compound & symmetry & system & method & remark & result \\
\hline
one Ga atom on a free-standing h-BN sheet, one layer thick, with a 21.8° grain boundary built from 5-7 dislocation cores with B-B bonds & - & - & HSE06+rVV10 on r²SCAN+rVV10 geometries & the same calculation in r2SCAN+rVV10 missed its lab check & binding energy (at its deepest site, against the free atom, positive if bound) 1.02 eV; energy relative to the free atom (at the transition state for passing through) 3.70 eV; energy relative to an adatom on the pristine sheet (at its deepest site) -0.72 eV; energy relative to an adatom on the pristine sheet (at the transition state for passing through) 4.01 eV \\
V_O in a-Ga-Zn-O (Ga:Zn = 1:1) & - & number of atoms: 162, sample index: 1 & HISS + transition-state theory with r²SCAN prefactors & a learned potential made the glass; not checked against measurements; the highest saddle's energy is only estimated & activation energy of the defect's diffusivity (charge +2, 100 to 400 °C) 1.99 eV; log10 of the diffusivity's Arrhenius prefactor in cm²/s (charge +2, 100 to 400 °C) -1.8 \\
Mo(110) slab with a p(2×1) array of O adatoms in threefold-coordinated hollows (½ monolayer) & - & O atom (bonded to 2 H, and to Mo of the surface) of intact adsorbed H2O, 0.89 nm⁻² coverage & r²SCAN ΔSCF on r²SCAN+rVV10 geometries & not checked against measurements & core-level O 1s binding-energy shift (relative to O bonded to 2 H in gaseous H2O, after adding the adsorbate-free surface's work function) -0.86 eV; initial-state part of the O 1s shift (relative to O bonded to 2 H in gaseous H2O, after adding the adsorbate-free surface's work function) 2.68 eV; final-state (screening) part of the O 1s shift (relative to O bonded to 2 H in gaseous H2O, after adding the adsorbate-free surface's work function) -3.54 eV \\
bixbyite indium oxide & Ia-3 & indium vacancy (V$_{In}$), charge 0, spin 1/2, on the In site with 6 O at a mean 2.19 Å, about C2 symmetry, nucleus: In with 6 O at 2.11 to 2.22 Å, 4.83 Å from the atom with the most spin, mean of 2 alike & PBEsol on HSE06 geometries & - & quadrupole coupling eQVzz/h of ¹¹⁵In -111 MHz; net spin on the atom (in its Voronoi cell) 0.001 electrons \\
indium gallium oxide (amorphous, 2 In per 1 Ga) & - & In atom (bonded to 5 O; 3.63 Å from the defect) at an O vacancy holding two H (charge 0; as two H on metals; the missing O was bonded to 3 In and 1 Ga; nearest metals Ga at 1.9 Å, In at 2.2 Å, In at 2.3 Å, In at 2.5 Å and In at 3.4 Å) & r²SCAN & not checked against measurements; a learned potential made the glass; with the core hole its sign may differ & initial-state In 1s binding-energy shift (relative to its element's mean in the defect-free film) -0.26 eV; initial-state In 1s binding-energy shift (relative to the same atom without the defect) 0.09 eV \\
Y-Nb co-doped m-ZrO$_{2}$ (P21/c), 6.25 cat% Y and 6.25 cat% Nb & - & lattice-matched to the polar phase's (001) plane under -2% biaxial strain, own minimum-energy orientation, cation disorder from a single Zr$_{28}$Y$_{2}$Nb$_{2}$O$_{64}$ SQS & r²SCAN+rVV10 & - & effective coordination number of Y 6.7; mean bond length of Y 2.231 Å; effective coordination number of Zr 6.6; mean bond length of Zr 2.124 Å; effective coordination number of Nb 6.3; mean bond length of Nb 2.027 Å \\
β-gallium oxide & - & aluminum–oxygen complex (Al$_{Ga}$–O$_{i}$), charge +1, spin 1/2, on the Ga site with 6 O at a mean 2.00 Å, about C1 symmetry, nucleus: O with 1 O at 1.31 Å and 1 Al at 1.91 Å, part of the defect and with the most spin & DD-PBE0 on HSE06 geometries & - & isotropic ¹⁷O hyperfine coupling a -49.3 MHz; axial ¹⁷O hyperfine coupling b (A∥ = a + 2b) -93.5 MHz; quadrupole coupling eQVzz/h of ¹⁷O 14.9 MHz; net spin on the atom (in its Voronoi cell) 0.515 electrons \\
silicon-I & - & hydrogen–oxygen complex (H$_{i}$–O$_{i}$), charge -1, Cs symmetry, atom: the defect's H, with 1 Si as neighbours & r²SCAN & - & single-atom (Einstein) wavenumber (stiffest axis, with all other atoms held) 1364 cm-1; single-atom (Einstein) wavenumber (middle axis, with all other atoms held) 814 cm-1; single-atom (Einstein) wavenumber (softest axis, with all other atoms held) 776 cm-1 \\
AlN(0001) with 75% NH$_{2}$ and 25% NH$_{3}$ on the top-layer Al sites & - & Cl atom (bonded to Al of the surface; accepting 4 H bonds from N) of reacted SiCl4 (split into Cl3H2NSi (with NH2 from the slab, with no bond to the surface) and Cl (on Al)), 1.00 nm⁻² coverage & HSE06 ΔSCF on r²SCAN+rVV10 geometries & its lab check passed, but had no case like this; the slab has an unscreened polarization field; the slab's own field lowers the top's lines by roughly 0.55 eV against the substrate's; other products may be lower & core-level Cl 2p3/2 binding energy (from the vacuum level of the adsorbate-free surface, calibrated to one measured line) 202.91 eV \\
gallium zinc oxide (amorphous, 1 Ga per 2 Zn) & - & O atom (bonded to 2 Ga and 1 Zn; 2.66 Å from the defect) at interstitial H (charge +1; as a hydroxyl; nearest metals Ga at 2.4 Å, Zn at 2.4 Å, Zn at 2.4 Å, Zn at 2.7 Å and Zn at 2.9 Å) & LAK on r²SCAN geometries & such values missed their lab check; a learned potential made the glass; includes a lasting rearrangement of the glass & quadrupole coupling C_Q of ¹⁷O 5.58 MHz \\
bare Pt(111) & - & reaction Ru(tmm)(CO)3 → C7H5O3Ru* + H* (by C-H scission; Ru(tmm)(CO)3 = tricarbonyl(trimethylenemethane)ruthenium) at a full inhibitor layer of butanethiol (bound by BuSH → C4H9S* + ½ H2; 5.4 per nm²), less one molecule per cell,, 1.67 nm² cell & optB88-vdW//r²SCAN+rVV10 & not checked against measurements & reaction energy (from the separated reactants to the adsorbed products) 0.30 eV \\
magnesium oxide & Fm-3m & vanadium-for-magnesium substitution & HSE & less sure for a partly filled d or f shell; the host's gap may be too narrow; this method missed its lab check & transition level above valence band (+3/+2) 0.45 eV; transition level below conduction band (+3/+2) 6.09 eV; transition level above valence band (+2/+1) 1.79 eV; transition level below conduction band (+2/+1) 4.75 eV; transition level above valence band (+1/0) 3.69 eV; transition level below conduction band (+1/0) 2.85 eV \\